DFT results

r²SCAN predicts that a neutral Ta vacancy (VTa) in corundum-type Mg4Ta2O9 (at the Ta-rich extreme) has a formation energy of 15.96 eV.